{"compound": "(CH3)3CNH2 adsorbate on Ru(0001) predosed with 1.3 cod per square nanometre", "system": "1.59 nm² cell, cod: 1,5-cyclooctadiene", "method": "optB88-vdW//rev-vdW-DF2", "remark": "the same calculation in rev-vdW-DF2 missed its lab check on clean surfaces; the clean surface's cell may differ in width", "ΔΔE_ads vs. clean surface (positive = weaker binding) [eV]": 0.13}
{"compound": "NH2NH coadsorbed with acac on Ir(211) (acac preadsorbed at 1.6 nm⁻²)", "system": "1.82 nm² cell, acac: acetylacetonate", "method": "optB88-vdW//rev-vdW-DF2", "remark": "the same calculation in rev-vdW-DF2 missed its lab check on clean surfaces; the layer rearranges into a higher form than its reference, and a lower one may exist; the layer has a lower arrangement that the search missed; the search may have missed a lower arrangement of the layer; the clean surface's cell may differ in width", "ΔΔE_ads vs. clean surface (positive = weaker binding) [eV]": 0.07}
{"compound": "HCOO adsorbed on Rh(111) precovered with 1.3 hfac per nm²", "system": "1.57 nm² cell, hfac: hexafluoroacetylacetonate", "method": "optB88-vdW//rev-vdW-DF2", "remark": "the same calculation in rev-vdW-DF2 missed its lab check on clean surfaces; the clean surface's cell may differ in width", "ΔΔE_ads vs. clean surface (positive = weaker binding) [eV]": -0.14}
{"compound": "AlH3(N(CH3)3) adsorbed on Mo(110) precovered with 2.3 (Cp) per nm²", "system": "1.75 nm² of surface per periodic cell", "method": "rev-vdW-DF2", "remark": "this method missed its lab check on clean surfaces; it may split as it lands; an adsorbed state may be short-lived; the clean surface's cell may differ in width", "ΔΔE_ads vs. clean surface (positive = weaker binding) [eV]": 0.27}